Simulation summary

NO_ads on iridium (100)
functional: r2SCAN+rVV10//rev-vdW-DF2
remark: the same calculation in rev-vdW-DF2 missed its lab check
binding energy to the surface (negative if bound): -2.65 eV
formation energy E_f with respect to gaseous NH3, H2O and H2: 1.81 eV

the gas-phase abstraction Rh(Me-amd)(CO)2 + Cl → Rh(CH3NC(CH2)NCH3)(CO)2 + HCl, Me-amd: N,N'-dimethylacetamidinate
functional: transition-state theory with Eckart tunneling on ωB97M-V//ωB97X-D3(BJ)
remark: not checked against measurements; overstated, as the saddle lies below the reactants; the pair may be trapped as a complex
high-pressure-limit log₁₀(reaction efficiency per collision) at 100 °C: -0.9
high-pressure-limit log₁₀(reaction efficiency per collision) at 200 °C: -1.4
high-pressure-limit log₁₀(reaction efficiency per collision) at 300 °C: -1.7
high-pressure-limit log₁₀(reaction efficiency per collision) at 400 °C: -1.9

reactant complex of the gas-phase protolysis MoH2(EtCp)2 + CH3OH → MoH2(CH3O)(EtCp) + EtCpH, singlet; EtCpH: 1-ethylcyclopentadiene
functional: PBE0-D3(BJ)//ωB97X-D3(BJ)
remark: not checked against measurements
enthalpy relative to the separated reactants at 298 K: -30.5 kJ mol⁻¹

monoclinic HfO2 in P21/c, Lu-for-Hf substitution adjacent to a Ti-for-Hf substitution (Lu_Hf–Ti_Hf), charge +2, spin 3/2, about C1 symmetry, nucleus: O with 2 Hf at 2.12 to 2.23 Å and 1 Lu at 2.29 Å, 5.08 Å from the atom with the most spin
functional: DD-PBE0 on HSE06 geometries
isotropic hyperfine parameter a for ¹⁷O: -14.4 MHz
anisotropic ¹⁷O hyperfine coupling constant b (A∥ = a + 2b): -38.8 MHz
¹⁷O C_Q: -13.5 MHz
local spin population from Voronoi analysis: 0.780 electrons

cubic ordered AlSb0.125As0.875 in F-43m, Ta-for-Al substitution (Ta_Al), ordered alloy, 16e site, 4 As neighbours at a mean 2.48 Å
functional: DD-RSH-CAM
remark: spin-orbit coupling matters here, and is left out; less sure for a partly filled d or f shell
(+1/0) thermodynamic transition level above the valence band edge: 0.70 eV
(+1/0) thermodynamic transition level below the conduction band edge: 1.08 eV

Zn2SnO4 (P4122) with 12.5% of the Sn sites occupied by Sb (1.5×10²¹ cm⁻³), periodic charge-neutral doping, pristine r2SCAN lattice constants, SOC not included
functional: LAK on r2SCAN geometries
remark: not checked against measurements
doped-to-undoped band velocity ratio at the Fermi surface, corrected for supercell band folding: 1
Fermi-surface spectral weight of the unfolded band: 95 %
Sb band character at E_F: 8.5 %
percentage contribution of the replaced atom to the undoped band at the Fermi level: 2.8 %

NiSi2 in Fm-3m, Ca migration by the vacancy mechanism, on Si's site, paired with a vacancy of Si
functional: RPBE on r2SCAN geometries
remark: not checked against measurements; activation energies built on it missed their lab check
activation energy for migration in three dimensions: 1.81 eV
peak energy of the highest impurity–vacancy exchange step, measured from the most strongly bound impurity–vacancy pair: 1.81 eV

bixbyite In2O3, Ga-for-In substitution adjacent to a Ti-for-In substitution (Ga_In–Ti_In), charge +1, on the In site with 6 O at 2.13 to 2.23 Å, atom: O with 1 Ti at 1.86 Å and 2 In at 2.21 to 2.26 Å, 1.9 Å from the defect
functional: PBEsol ΔSCF on r2SCAN geometries
remark: such values missed their lab check
O 1s binding energy shift with respect to the pristine bulk: 0.10 eV

amorphous In-Zn mixed oxide with a molar In-to-Zn ratio of 5:1, In atom (bonded to 5 O; 2.57 Å from the defect) at an O vacancy (charge +2; the missing O was bonded to 3 In and 1 Zn; nearest metals Zn at 2.1 Å, In at 2.4 Å, In at 2.5 Å, In at 2.6 Å and In at 3.1 Å)
functional: LAK on r2SCAN geometries
remark: such values missed their lab check, which had only other elements; a learned potential made the glass; the sign means little, as η is near 1
C_Q(¹¹⁵In): 166 MHz

amorphous Zr2Al2O7, one Ar atom, at one cell's bottleneck, in a ring of 4 Al, 1 Zr and 5 O atoms, centred 2.17 Å from the nearest atom of the undisturbed glass, closest contact Ar to O 2.39 Å, at the transition state
functional: r2SCAN+rVV10
remark: a learned potential made the glass; bonds of the glass change; a lower path may be missing
q_Bader(Ar): -0.08 e
displacement of the most displaced atom of the amorphous host: 0.93 Å
glass strain energy: 2.34 eV

rhombohedral GaInO4Zn in R3m, Zr-for-Ga substitution (Zr_Ga), ordered model, q = +1, n_def = 1×10²⁰ cm⁻³, without phonon-carrier scattering
functional: PBEsol (partly with r2SCAN force constants) + T-matrix and Boltzmann transport
remark: the same calculation in r2SCAN missed its lab check on dopants that give free carriers; the defect's scattering is probably a little low; the real, disordered material conducts heat much less well
average phonon-defect scattering rate at 3 THz: 35 ns⁻¹

amorphous In-Ga mixed oxide with a molar In-to-Ga ratio of 1:1, O atom (bonded to 2 In and 2 Ga at 1.88 to 2.45 Å), undefected host, quenched structure no. 7
functional: DFT-r2SCAN
remark: such values missed their lab check; a learned potential made the glass
oxygen-17 quadrupolar coupling C_Q: 3.01 MHz
electric field gradient asymmetry parameter: 0.18

an adatom of Au on free-standing monolayer BiOCl
functional: dielectric-dependent range-separated hybrid r2SCAN
thermodynamically stable charge state with the Fermi level at mid-gap: 1 e
upper limit of the stable charge-state range: 1 e
smallest stable q (signed): -1 e

the aqueous cleavage of the Si-O bond of Si(NH2)2(OH)-OSiH3 (a cluster model of silicon oxynitride) by F⁻ with NH4⁺, 3 further explicit waters, etchant at 1 mol/L, its parts already together, associative path
functional: ωB97M-V/C-PCM//B3LYP-D4
remark: this method missed its lab check; probably overstates the barrier, as another protonated group would leave first
Gibbs free energy of activation ΔG‡ at 25 °C for the greatest climb from the reactants or any previously reached minimum (whether or not on the path): 76.3 kJ mol⁻¹
log10 of the per-bond transition state theory rate in s⁻¹ at 25 °C with 1 M preformed etchant complex: -0.6

wurtzite Al0.67Sc0.33N(0001) film sandwiched between Ti-terminated TiN(111) electrodes under short-circuit conditions, 8 cation planes thick, ordered alloy with zigzag chains of the rarer cation, rock-salt TiN strained to fit the film, abrupt single-domain model, with 1/3 H added for each outermost cation at its top interface, polarized away from the top interface
functional: r2SCAN+rVV10
remark: not checked against measurements; the electrode is strained by up to 5.6%; includes any change in the interface's reconstruction
uncorrected ΔE_H vs. stoichiometric interface and H2 (0 K): -0.34 eV per H added

Si–O cleavage reaction SiF3–OGa(OH)2(H2O) + F⁻ in water (gallium silicate cluster model), 3 extra explicit H2O, [etchant] = 1 M, associative pathway
functional: r2SCAN-D4/SMD//B3LYP-D4
remark: this method missed its lab check; includes the metal's uptake of water; the metal may hold too few waters; forms with a further bridge, which can be much lower, were left out
relative free energy ΔG of the adduct INT3 at 25 °C with the separated reactants as reference: -44.3 kJ mol⁻¹
relative Gibbs energy of TS4 (hydrogen transfer, 25 °C, separated reactants taken as zero): -37.5 kJ mol⁻¹
G_rel of the 4th intermediate (adduct, 25 °C, separated reactants as reference): -36.7 kJ mol⁻¹
relative free energy ΔG of the Si–O bond-breaking transition state TS5 at 25 °C (separated reactants taken as zero): -14.8 kJ mol⁻¹
relative free energy of the product complex (PC) at 25 °C, with the sum of the isolated reactants set to zero: -29.6 kJ mol⁻¹